Simulation summary

compound	space group	case	theory	remark	result
orthorhombic ordered Ba0.25Sr0.75HP	Imm2	-	r²SCAN	without LO-TO splitting	highest Γ-point phonon frequency 2478 1/cm
ScN	P42/mnm	-	PBEsol	-	frequency of the highest optical mode at Γ in the computed cell 652.0 1/cm
tetragonal LaNaOSe	P4/nmm	-	PBEsol	-	theoretical min. direct gap 2.721 eV
hexagonal SrMgOTe	P63mc	-	PBEsol	-	elastic tensor component C13 32.32 GPa; elastic tensor component C33 70.45 GPa; elastic tensor component C44 28.17 GPa; Poisson's ratio ν_H in the Hill approximation 0.285; longitudinal wave speed c_L in a polycrystal 4.284 km s⁻¹; aggregate shear-wave velocity V_S 2.347 km s⁻¹
tetragonal Ti2AlRh	P4/mmm	-	HSE06	-	formation energy per atom -0.64 eV/atom
orthorhombic Be2PN3	Cmc21	external pressure of 10 GPa	r²SCAN	-	ε_s 8.3
monoclinic Rb2PbI4	C2/m	-	MACE-MPA-0 (machine-learned potential)	without LO-TO splitting	highest Γ-point phonon frequency 91 1/cm
tetragonal SrHfO3	I4/mcm	+1% biaxial strain in the (001) plane	PBEsol	-	V/N 13.7 Å3/atom